CaHf2O6Sr (I-42m, no. 121) | DFT-PBE | harmonic average of the effective mass of holes over crystal directions 1.082 m₀